When FrNa2AsSe4 in I-42m is calculated with PBEsol, the shear modulus (Hill average) is 6.51 GPa, the Young's modulus (Hill average) is 17.56 GPa, the elastic constant C11 is 38.46 GPa, the elastic constant C12 is 19.22 GPa and the elastic constant C13 is 11.37 GPa.
We ran MACE-MPA-0 (machine-learned potential) on rhombohedral SrMgS2O8 in R-3, No. 148 and found that its shear modulus (Hill average) is 36.06 GPa, its Young's modulus (Hill average) is 87.91 GPa, its elastic constant C11 is 121.4 GPa, its elastic constant C12 is 34.76 GPa, its elastic constant C13 is 25.92 GPa and its elastic constant C33 is 70.99 GPa.
When Ta2AgPd3 in Pm is calculated with SevenNet-0 (machine-learned potential), the shear modulus (Hill average) is 37.57 GPa, the Young's modulus (Hill average) is 105.2 GPa, the highest zone-centre vibration of the computed cell is 185.3 cm⁻¹, the Poisson's ratio (Hill average) is 0.401, the longitudinal speed of sound in a polycrystal is 4.129 km/s and the transverse speed of sound in a polycrystal is 1.680 km/s.
We ran PET-MAD-S 1.6+D3(BJ) (machine-learned potential) on HgMg4S5 in I-4m2 and found that its shear modulus (Hill average) is 18.38 GPa, its Young's modulus (Hill average) is 49.99 GPa, its elastic constant C11 is 90.22 GPa, its elastic constant C12 is 35.51 GPa, its elastic constant C13 is 53.13 GPa and its elastic constant C33 is 70.82 GPa.
When Cs4Ca2MgZnAs4 in I-42m is calculated with HISS, the shear modulus (Hill average) is 13.29 GPa, the Young's modulus (Hill average) is 33.11 GPa, the highest zone-centre vibration of the computed cell is 270.6 cm⁻¹, the energy of mixing from Cs2CaMgAs2 and Cs2CaZnAs2 in the P-4m2 structure is 2.779 meV/atom, the Poisson's ratio (Hill average) is 0.246 and the longitudinal speed of sound in a polycrystal is 3.070 km/s.
When orthorhombic SnGeO4 in Cmmm, No. 65 is calculated with PET-OMAD-S (machine-learned potential), the shear modulus (Hill average) is 101.8 GPa, the Young's modulus (Hill average) is 262.2 GPa, the Poisson's ratio (Hill average) is 0.288, the longitudinal speed of sound in a polycrystal is 7.219 km/s, the transverse speed of sound in a polycrystal is 3.939 km/s and the elastic Debye temperature is 592.3 K.
We ran MACE-MPA-0 (machine-learned potential) on orthorhombic TiWP in Pmmn, No. 59 and found that its shear modulus (Hill average) is 78.55 GPa, its Young's modulus (Hill average) is 213.7 GPa, its Poisson's ratio (Hill average) is 0.361, its longitudinal speed of sound in a polycrystal is 6.101 km/s, its transverse speed of sound in a polycrystal is 2.849 km/s and its elastic Debye temperature is 387.0 K.
When TiMnIrNi in Pmmm is calculated with MACE-MPA-0 (machine-learned potential) (remark: not the ground state), the shear modulus (Hill average) is 95.45 GPa, the Young's modulus (Hill average) is 244.8 GPa, the Poisson's ratio (Hill average) is 0.282, the longitudinal speed of sound in a polycrystal is 5.383 km/s, the transverse speed of sound in a polycrystal is 2.965 km/s and the elastic Debye temperature is 412.9 K.
We ran MACE-MPA-0 (machine-learned potential) on MoSi3C4 in Cm and found that its shear modulus (Hill average) is 93.96 GPa, its Young's modulus (Hill average) is 239.5 GPa, its Poisson's ratio (Hill average) is 0.275, its longitudinal speed of sound in a polycrystal is 8.447 km/s, its transverse speed of sound in a polycrystal is 4.709 km/s and its elastic Debye temperature is 698.1 K.
When orthorhombic Au3TaSe2Te2 in Cmm2, No. 35 is calculated with PET-OMAD-S (machine-learned potential), the shear modulus (Hill average) is 15.74 GPa, the Young's modulus (Hill average) is 39.94 GPa, the Poisson's ratio (Hill average) is 0.269, the longitudinal speed of sound in a polycrystal is 2.417 km/s, the transverse speed of sound in a polycrystal is 1.360 km/s and the elastic Debye temperature is 146.8 K.
When rhombohedral Cd7Se5Te2 in R-3m, No. 166 is calculated with PET-MAD-S 1.6 (machine-learned potential), the shear modulus (Hill average) is 28.36 GPa, the Young's modulus (Hill average) is 73.37 GPa, the elastic constant C11 is 95.13 GPa, the elastic constant C12 is 40.20 GPa, the elastic constant C13 is 42.09 GPa and the elastic constant C33 is 94.40 GPa.
We ran MACE-MPA-0 (machine-learned potential) on hexagonal ZrTiGe in P-62m, No. 189 and found that its shear modulus (Hill average) is 78.75 GPa, its Young's modulus (Hill average) is 199.1 GPa, its elastic constant C11 is 241.9 GPa, its elastic constant C12 is 96.67 GPa, its elastic constant C13 is 100.5 GPa and its elastic constant C33 is 192.9 GPa.
When orthorhombic Sn2GeSi5 in Cmm2, No. 35 is calculated with PET-OMAD-S (machine-learned potential), the shear modulus (Hill average) is 33.93 GPa, the Young's modulus (Hill average) is 87.46 GPa, the Poisson's ratio (Hill average) is 0.289, the Vickers hardness (empirical estimate) is 5.123 GPa, the longitudinal speed of sound in a polycrystal is 5.362 km/s and the transverse speed of sound in a polycrystal is 2.922 km/s.
We ran PET-OMat-S (machine-learned potential) on hexagonal MoAlB4 in P6/mmm, No. 191 and found that its shear modulus (Hill average) is 140.7 GPa, its Young's modulus (Hill average) is 353.9 GPa, its elastic constant C11 is 589.6 GPa, its elastic constant C12 is 104.4 GPa, its elastic constant C13 is 94.52 GPa and its elastic constant C33 is 443.7 GPa.
We ran MACE-MPA-0 (machine-learned potential) on tetragonal LaIrSiO in P4/nmm, No. 129 and found that its shear modulus (Hill average) is 44.97 GPa, its Young's modulus (Hill average) is 122.6 GPa, its elastic constant C11 is 192.2 GPa, its elastic constant C12 is 102.4 GPa, its elastic constant C13 is 128.7 GPa and its elastic constant C33 is 279.6 GPa.
We ran N12 on tetragonal RbCsZnO2 in I4mm, No. 107 and found that its shear modulus (Hill average) is 10.09 GPa, its Young's modulus (Hill average) is 26.37 GPa, its elastic constant C11 is 31.03 GPa, its elastic constant C12 is 12.80 GPa and its elastic constant C13 is 17.96 GPa.
When tetragonal SrLa2S2F4 in I4/mmm, No. 139 is calculated with PET-MAD-S 1.6 (machine-learned potential), the shear modulus (Hill average) is 42.81 GPa, the Young's modulus (Hill average) is 110.7 GPa, the elastic constant C11 is 152.3 GPa, the elastic constant C12 is 54.45 GPa, the elastic constant C13 is 63.65 GPa and the elastic constant C33 is 132.7 GPa.
We ran PET-OMat-S (machine-learned potential) on orthorhombic Pb2Si5C in Cmm2, No. 35 and found that its shear modulus (Hill average) is 21.90 GPa, its Young's modulus (Hill average) is 59.12 GPa, its Poisson's ratio (Hill average) is 0.350, its longitudinal speed of sound in a polycrystal is 4.209 km/s, its transverse speed of sound in a polycrystal is 2.022 km/s and its elastic Debye temperature is 241.7 K.
When rhombohedral InAlO3 in R3m, No. 160 is calculated with PBEsol+D3(BJ), the shear modulus (Hill average) is 87.12 GPa, the Young's modulus (Hill average) is 227.3 GPa, the elastic constant C11 is 295.4 GPa, the elastic constant C12 is 156.1 GPa and the elastic constant C13 is 127.3 GPa.
When monoclinic Rh4As4SeS3 in Cm, No. 8 is calculated with MACE-MPA-0+D3(BJ) (machine-learned potential), the shear modulus (Hill average) is 78.93 GPa, the Young's modulus (Hill average) is 205.2 GPa, the highest zone-centre vibration of the computed cell is 325.2 cm⁻¹, the energy of mixing from RhAsS and RhAsSe in the Pmn21 structure is 6.762 meV/atom, the Poisson's ratio (Hill average) is 0.300 and the longitudinal speed of sound in a polycrystal is 6.213 km/s.
We ran PET-OMat-S (machine-learned potential) on tetragonal Sr4Mn4Sn3Ge in I4mm, No. 107 (remark: not the ground state) and found that its shear modulus (Hill average) is 21.82 GPa, its Young's modulus (Hill average) is 54.08 GPa, its highest zone-centre vibration of the computed cell is 180.1 cm⁻¹, its Poisson's ratio (Hill average) is 0.239, its longitudinal speed of sound in a polycrystal is 3.560 km/s and its transverse speed of sound in a polycrystal is 2.084 km/s.
When Nb4InGa in C2/m is calculated with MACE-MPA-0 (machine-learned potential), the shear modulus (Hill average) is 53.98 GPa, the Young's modulus (Hill average) is 144.6 GPa, the Poisson's ratio (Hill average) is 0.339, the longitudinal speed of sound in a polycrystal is 5.141 km/s, the transverse speed of sound in a polycrystal is 2.535 km/s and the elastic Debye temperature is 321.4 K.
When rhombohedral In4AlAsSb4 in R3m, No. 160 is calculated with PET-MAD-S 1.6+D3(BJ) (machine-learned potential), the shear modulus (Hill average) is 22.01 GPa, the Young's modulus (Hill average) is 57.29 GPa, the elastic constant C11 is 81.48 GPa, the elastic constant C12 is 32.78 GPa, the elastic constant C13 is 28.84 GPa and the elastic constant C33 is 88.77 GPa.
We ran MACE-MPA-0 (machine-learned potential) on orthorhombic Ti3InN in Cmmm, No. 65 and found that its shear modulus (Hill average) is 53.62 GPa, its Young's modulus (Hill average) is 139.1 GPa, its Poisson's ratio (Hill average) is 0.297, its longitudinal speed of sound in a polycrystal is 5.667 km/s, its transverse speed of sound in a polycrystal is 3.043 km/s and its elastic Debye temperature is 404.6 K.
When tetragonal Zr3RuZn2 in P4/mmm, No. 123 is calculated with PET-OMat-S (machine-learned potential), the shear modulus (Hill average) is 41.65 GPa, the Young's modulus (Hill average) is 112.1 GPa, the elastic constant C11 is 170.9 GPa, the elastic constant C12 is 97.51 GPa, the elastic constant C13 is 104.6 GPa and the elastic constant C33 is 141.3 GPa.
We ran MACE-MPA-0 (machine-learned potential) on tetragonal CdLaCuGa2 in I-4m2, No. 119 and found that its shear modulus (Hill average) is 35.56 GPa, its Young's modulus (Hill average) is 90.82 GPa, its elastic constant C11 is 115.1 GPa, its elastic constant C12 is 36.64 GPa, its elastic constant C13 is 53.62 GPa and its elastic constant C33 is 93.61 GPa.
When Ti4Pt4Pb3Si in Amm2 is calculated with PET-OMAD-S (machine-learned potential), the shear modulus (Hill average) is 52.78 GPa, the Young's modulus (Hill average) is 140.8 GPa, the Poisson's ratio (Hill average) is 0.334, the longitudinal speed of sound in a polycrystal is 4.277 km/s, the transverse speed of sound in a polycrystal is 2.138 km/s and the elastic Debye temperature is 265.6 K.
When rhombohedral In2Ga2AlN5 in R3m, No. 160 is calculated with GFN1-xTB (tight binding), the shear modulus (Hill average) is 40.79 GPa, the Young's modulus (Hill average) is 106.0 GPa, the elastic constant C11 is 145.8 GPa, the elastic constant C12 is 59.68 GPa, the elastic constant C13 is 54.43 GPa and the elastic constant C33 is 161.8 GPa.
We ran HISS on tetragonal Fe4HfSi3 in P4/mmm, No. 123 and found that its shear modulus (Hill average) is 175.4 GPa, its Young's modulus (Hill average) is 435.2 GPa, its elastic constant C11 is 510.3 GPa, its elastic constant C12 is 173.9 GPa, its elastic constant C13 is 150.2 GPa and its elastic constant C33 is 545.0 GPa.
We ran GFN1-xTB (tight binding) on orthorhombic Ga2Al2As3Sb in Fmm2, No. 42 and found that its shear modulus (Hill average) is 22.64 GPa, its Young's modulus (Hill average) is 60.49 GPa, its Poisson's ratio (Hill average) is 0.336, its Vickers hardness (empirical estimate) is 3.418 GPa, its longitudinal speed of sound in a polycrystal is 4.419 km/s and its transverse speed of sound in a polycrystal is 2.196 km/s.
We ran optPBE-vdW on Ga3AlAs2Sb2 in P3m1 and found that its shear modulus (Hill average) is 30.92 GPa, its Young's modulus (Hill average) is 77.13 GPa, its elastic constant C11 is 95.47 GPa, its elastic constant C12 is 34.38 GPa, its elastic constant C13 is 20.86 GPa and its elastic constant C33 is 114.5 GPa.
When monoclinic MgRuGe2O6 in C2/m, No. 12 is calculated with MACE-MPA-0 (machine-learned potential), the shear modulus (Hill average) is 32.95 GPa, the Young's modulus (Hill average) is 88.10 GPa, the Poisson's ratio (Hill average) is 0.337, the longitudinal speed of sound in a polycrystal is 4.976 km/s, the transverse speed of sound in a polycrystal is 2.468 km/s and the elastic Debye temperature is 368.0 K.